DFT results

crystal, space group, theory, result
Mg₄S₃Te₃Zn₂, Cm, r²SCAN, mean distance from Mg to its 4 nearest neighbours 2.631 Å; mean distance from Zn to its 4 nearest neighbours 2.511 Å
Al₂Ga₂MgO₈Zn, Imm2, r²SCAN, mean distance from Mg to its 4 nearest neighbours 1.957 Å